Computed values

When a sheet of TiSnSe4 (space group Pmn21) (1 layer) is calculated with rev-vdW-DF2 (remark: doubtful: it includes the strain energy of another functional's geometry), the E_f is -0.60 eV/atom. When Ba2CuO3 (space group No. 71) is calculated with PBEsol, the E_f is -2.04 eV/atom. When SnO2 (space group P3121) is calculated with SevenNet-0 (machine-learned potential), the E_f is -1.37 eV/atom. Experimentally, SnO2 (tetragonal, P42/mnm) has a formation enthalpy of -577.6 kJ/mol, or -1.995 eV/atom (298.15 K). When MgScZr6Si8 (space group No. 5) is calculated with rVV10 (remark: doubtful: it includes the strain energy of another functional's geometry), the E_f is -0.67 eV/atom. When Cs2Pb2Cl3Br3 (space group Pmmm) is calculated with MACE-MPA-0 (machine-learned potential), the E_f is -1.55 eV/atom. We ran PET-MAD-S 1.6 (machine-learned potential) on In4GaSb5 (space group No. 44) and found that its E_f is -0.23 eV/atom. When HgZnS2 (space group No. 156) is calculated with PET-MAD-S 1.6 (machine-learned potential), the E_f is -0.59 eV/atom. When HfZrN2 (space group No. 59) is calculated with PET-OMAD-S (machine-learned potential), the E_f is -1.93 eV/atom. We ran revPBE on Mg4Zn3O7 (space group C2/m) (remark: doubtful: it includes the strain energy of another functional's geometry) and found that its E_f is -1.95 eV/atom. When Sb4Se3Te3 (space group No. 12) is calculated with PET-MAD-S 1.6+D3(BJ) (machine-learned potential), the E_f is -0.20 eV/atom. We ran MACE-MPA-0 (machine-learned potential) on GeSc2Te2S2 (space group I-4m2) and found that its E_f is -0.94 eV/atom. When copper chromium disulfide (CuCrS2) (space group No. 160) is calculated with LDA (remark: doubtful: it includes the strain energy of another functional's geometry), the E_f is -0.65 eV/atom. When a 2D form of Ge2TeS is calculated with PBE, the E_f is -0.11 eV/atom. When a 2D form of SnSSe (space group No. 156) (1 layer) is calculated with optB88-vdW, the E_f is -0.28 eV/atom. When LuAP (LuAlO3) (space group No. 161) is calculated with PBEsol, the E_f is -3.33 eV/atom. When Mg2CdZn2O5 (space group No. 8) is calculated with r²SCAN, the E_f is -2.05 eV/atom. When a 2D form of boron nitride (BN) (space group No. 187) (1 layer) is calculated with SevenNet-0 (machine-learned potential) (remark: doubtful: it includes the strain energy of another functional's geometry), the E_f is -1.33 eV/atom. When a 2D form of ZrSnS4 (space group No. 10) (1 layer) is calculated with r²SCAN+D3(BJ), the E_f is -1.08 eV/atom. We ran MACE-MPA-0 (machine-learned potential) on CoPt2NiSi2 (space group No. 160) and found that its E_f is -0.49 eV/atom. When CdZn2O3 (space group No. 146) is calculated with PBE+D3(BJ) (remark: doubtful: it includes the strain energy of another functional's geometry), the E_f is -1.27 eV/atom. When ZrNbCN (space group No. 123) is calculated with PET-OMat-S (machine-learned potential), the E_f is -1.02 eV/atom. We ran r²SCAN on antifluorite Mg2Ge (space group Fm-3m) and found that its E_f is -0.35 eV/atom. In the lab, it shows a formation enthalpy of -115 kJ/mol. We ran PBEsol on In5P3As2 (space group R3m) and found that its E_f is -0.19 eV/atom. We ran PBEsol on rubidium germanium chloride (RbGeCl3) (space group No. 11) and found that its E_f is -1.37 eV/atom.